First-principles data

cubic Y2O3 (Ia-3), interstitial H, net spin 1 μB at charge 0 and 0 μB at charge -1, in a metastable form at charge 0 / HSE (remark: one charge is never the lowest (negative U); such values missed their lab check) / E(q = 0, R<sub>eq</sub> of q = -1) − E(q = 0, R<sub>eq</sub> of q = 0): 1.25 eV / electron–phonon coupling strength (Huang–Rhys factor) in charge state 0, from the geometry of charge state -1: 35 / 1D effective phonon energy ħΩ, charge 0, 0/-1 CCD: 31 meV / E(q = -1, R<sub>eq</sub> of q = 0) − E(q = -1, R<sub>eq</sub> of q = -1): 1.49 eV / electron–phonon coupling strength (Huang–Rhys factor) in charge state -1, from the geometry of charge state 0: 39 / 1D effective phonon energy ħΩ, charge -1, 0/-1 CCD: 34 meV
wurtzite BeO (P6<sub>3</sub>mc), substitutional B on the Be site, net spin 0 μB at charge -1 and 1 μB at charge -2 / DD-r2SCAN (remark: it has rearranged away from the named sites; one charge is never the lowest (negative U); such values missed their lab check) / E(q = -1, R<sub>eq</sub> of q = -2) − E(q = -1, R<sub>eq</sub> of q = -1): 2.67 eV
wurtzite GaN, complex formed by substitutional As on the N site and substitutional F on the N site, net spin 0 μB at charge +2 and 1 μB at charge +1, in a metastable form at charge +2 / DD-r2SCAN (remark: one charge is never the lowest (negative U); from an extrapolated curve; such values missed their lab check) / E(q = +1, R<sub>eq</sub> of q = +2) − E(q = +1, R<sub>eq</sub> of q = +1): 1.37 eV
corundum (Al<sub>2</sub>O<sub>3</sub>), substitutional C on the Al site, net spin 0 μB at charge +1 and 1 μB at charge 0 / HSE (remark: such values missed their lab check) / E(q = +1, R<sub>eq</sub> of q = 0) − E(q = +1, R<sub>eq</sub> of q = +1): 2.15 eV / electron–phonon coupling strength (Huang–Rhys factor) in charge state +1, from the geometry of charge state 0: 25 / 1D effective phonon energy ħΩ, charge +1, +1/0 CCD: 83 meV / E(q = 0, R<sub>eq</sub> of q = +1) − E(q = 0, R<sub>eq</sub> of q = 0): 1.83 eV / electron–phonon coupling strength (Huang–Rhys factor) in charge state 0, from the geometry of charge state +1: 22 / 1D effective phonon energy ħΩ, charge 0, +1/0 CCD: 77 meV
zinc-blende SiC, substitutional Ir on the Si site, net spin 0 μB at charge +1 and 1 μB at charge 0 / DD-r2SCAN (remark: such values missed their lab check) / E(q = +1, R<sub>eq</sub> of q = 0) − E(q = +1, R<sub>eq</sub> of q = +1): 0.31 eV / electron–phonon coupling strength (Huang–Rhys factor) in charge state +1, from the geometry of charge state 0: 4.3 / 1D effective phonon energy ħΩ, charge +1, +1/0 CCD: 62 meV / E(q = 0, R<sub>eq</sub> of q = +1) − E(q = 0, R<sub>eq</sub> of q = 0): 0.28 eV / electron–phonon coupling strength (Huang–Rhys factor) in charge state 0, from the geometry of charge state +1: 3.8 / 1D effective phonon energy ħΩ, charge 0, +1/0 CCD: 63 meV
2H-AlN, complex formed by substitutional Mg on the Al site and interstitial H, net spin 1 μB at charge -1 and 0 μB at charge -2 / HSE (remark: one charge is never the lowest (negative U); the pair isn't bound at some charges; such values missed their lab check) / E(q = -1, R<sub>eq</sub> of q = -2) − E(q = -1, R<sub>eq</sub> of q = -1): 1.22 eV / electron–phonon coupling strength (Huang–Rhys factor) in charge state -1, from the geometry of charge state -2: 18 / 1D effective phonon energy ħΩ, charge -1, -1/-2 CCD: 63 meV / E(q = -2, R<sub>eq</sub> of q = -1) − E(q = -2, R<sub>eq</sub> of q = -2): 1.52 eV / electron–phonon coupling strength (Huang–Rhys factor) in charge state -2, from the geometry of charge state -1: 20 / 1D effective phonon energy ħΩ, charge -2, -1/-2 CCD: 74 meV
A-La<sub>2</sub>O<sub>3</sub>, substitutional Fe on the La site, net spin 7 μB at charge +2 and 6 μB at charge +1 / HSE (remark: from an extrapolated curve; such values missed their lab check) / E(q = +2, R<sub>eq</sub> of q = +1) − E(q = +2, R<sub>eq</sub> of q = +2): 1.04 eV
h-BN, substitutional Al on the B site, net spin 0 μB at charge 0 and 1 μB at charge -1 / DD-r2SCAN (remark: one charge is never the lowest (negative U); from an extrapolated curve; such values missed their lab check) / E(q = -1, R<sub>eq</sub> of q = 0) − E(q = -1, R<sub>eq</sub> of q = -1): 1.38 eV
wurtzite ZnO (P6<sub>3</sub>mc), substitutional Os on the Zn site, net spin 2 μB at charge +2 and 3 μB at charge +1, in a metastable form at charge +2 / r²SCAN (remark: a lower electronic state was found; the spin is unsure; from an extrapolated curve; such values missed their lab check) / E(q = +1, R<sub>eq</sub> of q = +2) − E(q = +1, R<sub>eq</sub> of q = +1): 1.07 eV / electron–phonon coupling strength (Huang–Rhys factor) in charge state +1, from the geometry of charge state +2: 48
α-quartz SiO<sub>2</sub> (P3<sub>2</sub>21), complex formed by substitutional S on the O site and substitutional Zr on the Si site, net spin 1 μB at charge -1 and 0 μB at charge -2 / r²SCAN (remark: it has rearranged away from the named sites; from an extrapolated curve; such values missed their lab check) / E(q = -2, R<sub>eq</sub> of q = -1) − E(q = -2, R<sub>eq</sub> of q = -2): 2.20 eV
β-Si<sub>3</sub>N<sub>4</sub>, complex formed by a Si vacancy and interstitial H, net spin 1 μB at charge -2 and 0 μB at charge -3 / r²SCAN (remark: one charge is never the lowest (negative U); such values missed their lab check) / E(q = -2, R<sub>eq</sub> of q = -3) − E(q = -2, R<sub>eq</sub> of q = -2): 0.48 eV / electron–phonon coupling strength (Huang–Rhys factor) in charge state -2, from the geometry of charge state -3: 7.3 / 1D effective phonon energy ħΩ, charge -2, -2/-3 CCD: 48 meV / E(q = -3, R<sub>eq</sub> of q = -2) − E(q = -3, R<sub>eq</sub> of q = -3): 0.65 eV / electron–phonon coupling strength (Huang–Rhys factor) in charge state -3, from the geometry of charge state -2: 9.2 / 1D effective phonon energy ħΩ, charge -3, -2/-3 CCD: 58 meV
zinc-blende GaP (F-43m), Ir on Ga's site, net spin 0 μB at charge +2 and 1 μB at charge +1 / DD-r2SCAN (remark: such values missed their lab check) / E(q = +2, R<sub>eq</sub> of q = +1) − E(q = +2, R<sub>eq</sub> of q = +2): 0.17 eV / electron–phonon coupling strength (Huang–Rhys factor) in charge state +2, from the geometry of charge state +1: 8.9 / 1D effective phonon energy ħΩ, charge +2, +2/+1 CCD: 18 meV / E(q = +1, R<sub>eq</sub> of q = +2) − E(q = +1, R<sub>eq</sub> of q = +1): 0.19 eV / electron–phonon coupling strength (Huang–Rhys factor) in charge state +1, from the geometry of charge state +2: 9.2 / 1D effective phonon energy ħΩ, charge +1, +2/+1 CCD: 19 meV